formula  system  theory  mean length of its O-Ti bonds to the surface (before the kick) [Å]  Bader charge of the kicked O (before the kick) [e]  mean Bader charge of the Ti bonded to it (before the kick) [e]
bare rutile-type TiO2(110)  recoil ejection of O from the surface, recoil of the topmost O atom (2 O-Ti bonds to the surface) at 50° to the outward normal, random open azimuth, 1.15 nm² supercell at 0 K  r2SCAN meta-GGA  1.83  -1.00  2.25